DFT results

SCAN run on zircon-type YVO4, -2% equibiaxial strain in (100) finished: me* = 1.13 m_0
r2SCAN+rVV10 run on C22H12Se4 (space group No. 2), in the C22H12S4 lattice finished: me* = 1.67 m_0